Q: What does LAK on r2SCAN geometries give for an In atom (neighbours O at 2.08, 2.09, 2.10, 2.16 and 2.34 Å; nearest metal Ga at 2.99 Å; 2.96 Å from the defect) at an O vacancy holding two H (charge +1; as two H on metals; the missing O was bonded to 2 Ga and 2 Zn; nearest metals Ga at 1.8 Å, Zn at 2.1 Å, Ga at 2.7 Å, Zn at 3.0 Å and Zn at 3.6 Å) in a-InGaZnO4 (low density, 5.24 g/cc) (remark: a learned potential made the glass; the structure isn't a minimum in HSE06; this form is never the stable one in HSE06)?
A: The net s spin on the atom (in its PAW sphere) is -0.002 electrons, the net p spin on the atom (in its PAW sphere) is -0.002 electrons and the net d spin on the atom (in its PAW sphere) is 0.000 electrons.

Q: What does LAK on r2SCAN geometries give for an O atom (neighbours Zn at 1.97 Å (which has 3 O), Zn at 2.03 Å (4 O), In at 2.13 Å (5 O), In at 2.22 Å (6 O); 2.93 Å from the defect) at an O vacancy (charge +1; the missing O was bonded to 1 In and 2 Zn; nearest metals Zn at 1.7 Å, Zn at 1.9 Å, In at 2.1 Å, Zn at 3.4 Å and Zn at 3.5 Å) in amorphous In-Zn oxide (In:Zn = 1:1) (remark: a learned potential made the glass; this form is never the stable one in HSE06)?
A: The net s spin on the atom (in its PAW sphere) is 0.003 electrons and the net p spin on the atom (in its PAW sphere) is 0.041 electrons.

Q: What does r2SCAN meta-GGA give for an O atom (neighbours Ga at 1.83 Å (which has 4 O), Ga at 1.97 Å (5 O), In at 2.11 Å (4 O); 5.81 Å from the defect) at an O vacancy holding one H (charge 0; as H on metal; the missing O was bonded to 3 Ga; nearest metals Ga at 1.8 Å, Ga at 1.8 Å, Ga at 2.4 Å, Ga at 3.4 Å and Ga at 3.5 Å) in amorphous In-Ga oxide (In:Ga = 1:5) (remark: a learned potential made the glass; this form is never the stable one in HSE06)?
A: The net s spin on the atom (in its PAW sphere) is 0.006 electrons and the net p spin on the atom (in its PAW sphere) is 0.068 electrons.

Task: estimate the r2SCAN meta-GGA result for an O atom (neighbours Zn at 1.83 Å (which has 3 O), Zn at 1.93 Å (4 O), Zn at 1.94 Å (4 O); 3.13 Å from the defect) at an O vacancy (charge +1; the missing O was bonded to 1 Ga and 3 Zn; nearest metals Ga at 1.7 Å, Zn at 1.9 Å, Zn at 2.5 Å, Zn at 2.7 Å and Ga at 3.2 Å) in a-Ga-Zn-O (cation ratio Ga:Zn = 1:5) (remark: a learned potential made the glass; this form is never the stable one in HSE06).
Answer: net s spin on the atom (in its PAW sphere) 0.005 electrons and net p spin on the atom (in its PAW sphere) 0.077 electrons

Task: estimate the r2SCAN meta-GGA result for a Zn atom (neighbours O at 1.84, 1.92 and 1.95 Å; nearest metal In at 2.89 Å; 2.16 Å from the defect) at an O vacancy (charge +1; the missing O was bonded to 1 In, 1 Ga and 2 Zn; nearest metals Ga at 1.7 Å, Zn at 2.2 Å, In at 2.4 Å, Zn at 2.9 Å and Ga at 3.2 Å) in amorphous mixed oxide of indium, gallium and zinc in the atomic proportions 1:1:2 (remark: a learned potential made the glass; this form is never the stable one in HSE06).
Answer: net s spin on the atom (in its PAW sphere) 0.006 electrons, net p spin on the atom (in its PAW sphere) 0.017 electrons and net d spin on the atom (in its PAW sphere) 0.014 electrons

Task: estimate the LAK on r2SCAN geometries result for an O atom (neighbours Zn at 1.98 Å (which has 4 O), In at 2.06 Å (4 O), In at 2.18 Å (6 O), In at 2.20 Å (6 O); 3.22 Å from the defect) at an O vacancy (charge +1; the missing O was bonded to 3 In and 1 Zn; nearest metals Zn at 2.0 Å, In at 2.1 Å, In at 2.5 Å, In at 3.0 Å and Zn at 3.6 Å) in amorphous In-Ga-Zn oxide (In:Ga:Zn = 4:2:3) (remark: a learned potential made the glass; it may ionize in a larger cell; this form is never the stable one in HSE06).
Answer: net s spin on the atom (in its PAW sphere) 0.004 electrons and net p spin on the atom (in its PAW sphere) 0.036 electrons

Task: estimate the LAK on r2SCAN geometries result for an In atom (neighbours O at 2.07, 2.15, 2.21, 2.23 and 2.24 Å; nearest metal Zn at 3.16 Å; 5.44 Å from the defect) at an O vacancy (charge +1; the missing O was bonded to 1 In, 1 Ga and 1 Zn; nearest metals In at 2.3 Å, Zn at 2.3 Å, Ga at 2.6 Å, Zn at 3.2 Å and Ga at 3.6 Å) in amorphous In-Ga-Zn oxide (In:Ga:Zn = 1:3:2) (remark: a learned potential made the glass; it may ionize in a larger cell; this form is never the stable one in HSE06).
Answer: net s spin on the atom (in its PAW sphere) 0.003 electrons, net p spin on the atom (in its PAW sphere) 0.000 electrons and net d spin on the atom (in its PAW sphere) 0.000 electrons

Task: estimate the HSE06 on r2SCAN geometries result for an O atom (neighbours Ga at 1.89 Å (which has 4 O), Zn at 1.96 Å (3 O), Zn at 1.99 Å (4 O), Zn at 2.31 Å (4 O); 3.2 Å from the defect) at an O vacancy (charge +1; the missing O was bonded to 2 Ga and 1 Zn; nearest metals Zn at 1.9 Å, Ga at 2.1 Å, Ga at 2.3 Å, Ga at 3.2 Å and Zn at 3.2 Å) in a-Ga-Zn-O (cation ratio Ga:Zn = 1:1) (remark: a learned potential made the glass; it may ionize in a larger cell; this form is never the stable one in HSE06).
Answer: net s spin on the atom (in its PAW sphere) 0.008 electrons and net p spin on the atom (in its PAW sphere) 0.026 electrons

Task: estimate the r2SCAN meta-GGA result for a Ga atom (neighbours O at 1.90, 1.94, 1.96, 1.99 and 2.09 Å; nearest metal In at 2.87 Å; 3.3 Å from the defect) at interstitial H (charge 0; as H on metal; nearest metals Zn at 1.7 Å, Ga at 2.5 Å, Ga at 2.8 Å, Ga at 2.9 Å and In at 2.9 Å) in amorphous In-Ga-Zn oxide (In:Ga:Zn = 1:2:1) (remark: a learned potential made the glass; this form is never the stable one in HSE06).
Answer: net s spin on the atom (in its PAW sphere) -0.001 electrons, net p spin on the atom (in its PAW sphere) -0.001 electrons and net d spin on the atom (in its PAW sphere) 0.001 electrons

Task: estimate the LAK on r2SCAN geometries result for a Zn atom (neighbours O at 1.91, 1.91 and 2.10 Å; nearest metal Zn at 2.77 Å; 2.08 Å from the defect) with the most spin in its sphere at an O vacancy (charge +1; the missing O was bonded to 4 Zn; nearest metals Zn at 1.8 Å, Zn at 2.0 Å, Zn at 2.1 Å, Ga at 2.9 Å and Zn at 3.0 Å) in amorphous Ga-Zn oxide (Ga:Zn = 1:2) (remark: a learned potential made the glass; this form is never the stable one in HSE06).
Answer: net s spin on the atom (in its PAW sphere) 0.042 electrons, net p spin on the atom (in its PAW sphere) 0.049 electrons and net d spin on the atom (in its PAW sphere) 0.005 electrons

Q: What does HSE06 on r2SCAN geometries give for an O atom (neighbours Zn at 1.93 Å (which has 3 O), Zn at 2.02 Å (4 O), Zn at 2.05 Å (4 O), In at 2.09 Å (5 O); 2.41 Å from the defect) at interstitial H (charge 0; as H on metal; nearest metals Zn at 1.7 Å, Zn at 1.8 Å, Zn at 2.5 Å, Zn at 2.8 Å and Zn at 2.8 Å) in a-In-Zn-O (cation ratio In:Zn = 1:3) (remark: a learned potential made the glass; the structure isn't a minimum in HSE06; this form is never the stable one in HSE06)?
A: The net s spin on the atom (in its PAW sphere) is 0.003 electrons and the net p spin on the atom (in its PAW sphere) is 0.072 electrons.

Q: What does r2SCAN meta-GGA give for an In atom (neighbours O at 2.04, 2.07 and 2.20 Å; nearest metal Ga at 3.03 Å; 1.58 Å from the defect) with the most spin in its sphere at an O vacancy holding one H (charge 0; as H on metal; the missing O was bonded to 1 In and 2 Ga; nearest metals In at 1.6 Å, Ga at 2.0 Å, Ga at 2.7 Å, Ga at 3.5 Å and In at 3.7 Å) in a-In-Ga-O (cation ratio In:Ga = 1:1) (remark: a learned potential made the glass; this form is never the stable one in HSE06)?
A: The net s spin on the atom (in its PAW sphere) is 0.156 electrons, the net p spin on the atom (in its PAW sphere) is 0.116 electrons and the net d spin on the atom (in its PAW sphere) is -0.004 electrons.

Q: What does LAK on r2SCAN geometries give for an O atom (neighbours Ga at 1.83 Å (which has 4 O), Zn at 1.91 Å (4 O), Ga at 1.91 Å (4 O); 2.11 Å from the defect) at an O vacancy (charge +1; the missing O was bonded to 2 Ga and 1 Zn; nearest metals Ga at 1.6 Å, Ga at 1.7 Å, Zn at 2.2 Å, Ga at 2.9 Å and Ga at 3.2 Å) in amorphous Ga-Zn oxide (Ga:Zn = 5:1) (remark: a learned potential made the glass; this form is never the stable one in HSE06)?
A: The net s spin on the atom (in its PAW sphere) is 0.010 electrons and the net p spin on the atom (in its PAW sphere) is 0.044 electrons.

Task: estimate the LAK on r2SCAN geometries result for an H atom (neighbours Ga at 1.64 Å (which has 3 O), Zn at 1.80 Å (4 O); nearest O at 2.60 and 2.60 Å) at an O vacancy holding one H (charge 0; as H on metal; the missing O was bonded to 1 In, 1 Ga and 1 Zn; nearest metals Zn at 1.9 Å, Ga at 1.9 Å, In at 2.2 Å, Ga at 3.3 Å and Ga at 3.8 Å) in amorphous In-Ga-Zn oxide (In:Ga:Zn = 3:2:1) (remark: a learned potential made the glass; this form is never the stable one in HSE06).
Answer: net s spin on the atom (in its PAW sphere) 0.010 electrons

Q: What does HSE06 on r2SCAN geometries give for an H atom (neighbours Zn at 1.67 Å (which has 3 O), In at 1.83 Å (4 O); nearest O at 2.32 and 2.72 Å) at an O vacancy holding one H (charge 0; as H on metal; the missing O was bonded to 3 In and 1 Zn; nearest metals Ga at 1.7 Å, In at 1.8 Å, In at 2.3 Å, Zn at 2.9 Å and In at 3.6 Å) in amorphous mixed oxide of indium, gallium and zinc in the atomic proportions 2:1:1 (remark: a learned potential made the glass; this form is never the stable one in HSE06)?
A: The net s spin on the atom (in its PAW sphere) is 0.002 electrons.

Task: estimate the LAK on r2SCAN geometries result for a Ga atom (neighbours O at 1.83, 1.84, 1.86 and 1.86 Å; nearest metal Ga at 2.93 Å; 4.06 Å from the defect) at an O vacancy (charge +1; the missing O was bonded to 3 Ga; nearest metals Ga at 1.9 Å, Ga at 2.4 Å, Ga at 3.0 Å, Ga at 3.2 Å and Ga at 3.7 Å) in amorphous Ga2O3 (a-Ga2O3) (remark: a learned potential made the glass; this form is never the stable one in HSE06).
Answer: net s spin on the atom (in its PAW sphere) 0.002 electrons, net p spin on the atom (in its PAW sphere) 0.002 electrons and net d spin on the atom (in its PAW sphere) 0.001 electrons